{"compound": "GaN(0001) with 3 Cl per 4 outermost Ga atoms", "system": "top Ga atom (originally bonded to 3 N and 2 Cl) carrying 1 SCH3 (the surface has 1 Cl fewer), 1.05 nm² surface cell", "method": "r²SCAN+rVV10", "remark": "the polar slab has an unscreened field", "atoms-in-molecules (AIM) Bader charge of Ga [e]": 1.61, "total Bader charge of the ligands [e]": -0.35, "Ga atom outward displacement [Å]": -0.01, "shortest bond length between the Ga atom and the surface [Å]": 1.95, "number of surface atoms still bonded to the Ga atom": 3}